## TiSi [Pnma], Au migration by the vacancy mechanism, on Ti's site, paired with a vacancy of Ti, axes b < c < a
r2SCAN meta-GGA results
q_Bader(Au) at the transition state: -0.81 e
Au magnetic moment at the saddle point: 0 Bohr magnetons
relaxation volume at the saddle point: 8.2 Å^3
nearest gold-silicon distance at the transition state: 2.44 Å
nearest gold-titanium distance at the transition state: 2.99 Å

## trigonal diniobium nitride (Nb2N) [P-31m, no. 162], vacancy-mediated migration of gold, substituting for Nb, as a complex with a vacant Nb site
r2SCAN meta-GGA results
q_Bader(Au) at the transition state: -0.90 e
Au magnetic moment at the saddle point: 0 Bohr magnetons
relaxation volume at the saddle point: 1.7 Å^3
nearest gold-nitrogen distance at the transition state: 2.39 Å
nearest gold-niobium distance at the transition state: 2.72 Å

## interstitially incorporated Au in amorphous Si3N4, defect charge 0, energetically preferred site of each cell, arithmetic mean over cells
r2SCAN meta-GGA results
remark: a learned potential made the glass; the guest binds to a flaw of the glass in some cells
atoms-in-molecules (AIM) charge on Au: -0.24 e
total spin magnetic moment: 1 Bohr magnetons

## cubic trinickel silicide (Ni3Si) [Pm-3m, no. 221], Au_i diffusion
r2SCAN meta-GGA results
q_Bader(Au) at the transition state: -1.18 e
Au magnetic moment at the saddle point: 0.02 Bohr magnetons
relaxation volume at the saddle point: 31.1 Å^3
nearest gold-nickel distance at the transition state: 2.26 Å
nearest gold-silicon distance at the transition state: 2.29 Å

## MoP [P-6m2], Au migration by the vacancy mechanism, on P's site, paired with a vacancy of P
r2SCAN meta-GGA results
q_Bader(Au) at the transition state: -0.82 e
Au magnetic moment at the saddle point: 0 Bohr magnetons
relaxation volume at the saddle point: 5.4 Å^3
nearest gold-molybdenum distance at the transition state: 2.57 Å
nearest gold-phosphorus distance at the transition state: 3.15 Å

## hexagonal Ti2AlN [P6_3/mmc, no. 194], Au_i diffusion
r2SCAN meta-GGA results
net atomic charge of Au from Bader analysis, lowest-energy state: -3.15 e
local magnetic moment on Au in the most stable configuration: 0 Bohr magnetons
ground-state relaxation volume: 17.0 Å^3
closest Au-Al contact in the lowest-energy structure: 2.30 Å
closest Au-Ti contact in the lowest-energy structure: 2.82 Å

## RhSi [Pnma], Au migration by the vacancy mechanism, on Si's site, paired with a vacancy of Si, axes b < a < c
r2SCAN meta-GGA results
q_Bader(Au) at the transition state: -0.61 e
Au magnetic moment at the saddle point: 0 Bohr magnetons
relaxation volume at the saddle point: 6.1 Å^3
nearest gold-silicon distance at the transition state: 2.31 Å
nearest gold-rhodium distance at the transition state: 2.57 Å